Computed values

When a Zn atom (bonded to 4 O; 3.92 Å from the defect) at an O vacancy holding one H (charge -1; as H on metal; the missing O was bonded to 2 In and 1 Ga; nearest metals Ga at 1.7 Å, In at 1.8 Å, In at 2.2 Å, Ga at 3.3 Å and Zn at 3.5 Å) in amorphous phase of InGaZnO4 (3 K/ps quench) is calculated with HSE06 on r²SCAN geometries (remark: such values missed their lab check; a learned potential made the glass; it may ionize in a larger cell; metals trap two of the electrons, and in HSE06 such forms are almost never as stable as charge +1), the ⁶⁷Zn NMR quadrupolar coupling parameter C_Q is -24.8 MHz.